Computed values

Formula & Space group & Case & measured & Functional & Result \\
\hline
niningerite (magnesium monosulfide) & - & - & density 2.68 g/cm³ (cubic, theoretical density), cohesive energy 4 eV per atom (from formation heats) & r2SCAN meta-GGA & density 2.66 g/cc; formation energy with respect to competing phases -842 meV per atom; atomisation energy per atom 4.01 eV per atom \\
trigonal Al$_{6}$O$_{24}$Pb$_{2}$Si$_{6}$Sn & No. 143 & - & - & r2SCAN meta-GGA & atomic volume 15.1 Å³ per atom \\
tetragonal thallium cyanamide & No. 139 & (001) surface plane & - & r2SCAN+rVV10 & workfunction 3.23 eV \\
monoclinic CdLa$_{2}$P$_{4}$ & No. 4 & - & - & r2SCAN meta-GGA & enthalpy of formation -1.08 eV per atom \\
rhombohedral Mo$_{2}$ScTc$_{2}$Ti$_{2}$ & No. 166 & (10$\bar{1}$4) surface plane & - & r2SCAN meta-GGA & E$_{surf}$ 2.49 J/m² \\
orthorhombic Cd$_{2}$MgSe$_{2}$Te & No. 36 & - & - & r2SCAN+rVV10 & total magnetic moment per atom 0.00 μ_B/atom \\
tetragonal BeCu$_{2}$SiTe$_{4}$ & No. 121 & - & - & HSE06 hybrid DFT & total magnetic moment per atom 0.00 μ_B/atom \\
PmN & Fm-3m & - & - & r2SCAN, harmonic & lowest Γ-point optical phonon frequency (r2SCAN, negative if imaginary) -93 cm-1; highest Γ-point phonon frequency without LO-TO splitting (r2SCAN) -93 cm-1; softest cell-doubling zone-boundary phonon in r2SCAN (imaginary frequencies given as negative) 95 cm-1; phonon ω$_{min}$ (r2SCAN, negative if imaginary, else 0) -93 cm-1; ω$_{max}$ (r2SCAN) 551 cm-1 \\
hexagonal LiSbSr$_{2}$Te & No. 194 & point defect $\mathrm{V_{Te}}$[0] & - & r2SCAN+rVV10 & vacancy-induced Δμ$_{tot}$ 0.00 Bohr magnetons \\
tetragonal Na$_{4}$Si$_{18}$W$_{11}$ & No. 139 & (001) surface plane & - & r2SCAN+rVV10 & workfunction 3.31 eV \\
Sr16Mn8O29 & P1 & - & - & r2SCAN+U & bulk modulus 114 GPa \\
CsSc3S4 & R-3m & - & - & r2SCAN+rVV10 & atomic volume 21.2 Å³ per atom \\